Calculated properties

Q: What does GGA-PBEsol give for the Bi(Pb) defect (site 1 of 3) in triclinic lead cadmium tin selenide Pb3CdSn2Se6 (P1) (1 in 6)?
A: The calculated gap between filled and empty levels is 0.000 eV.

Task: estimate the DD-RSH-CAM result for Bi substituting for Mn in Cs2MnCl4 (C2/m) (1 in 4).
Answer: calculated gap between filled and empty levels 2.611 eV, net spin moment of the cell 4 μB and largest spin moment on one atom 4.675 μB

Q: What does r²SCAN+SOC give for the Vac(Sn)^0 defect in tetragonal intermetallic ZrRu2Sn (P4/mmm) (32-atom cell)?
A: The calculated gap between filled and empty levels is 0.000 eV.

Task: estimate the WC result for the Vac(Se)^0 defect (site 4 of 4) in monoclinic magnesium lead tin selenide MgPbSn4Se6 (P2/m) (24-atom cell).
Answer: calculated gap between filled and empty levels 0.000 eV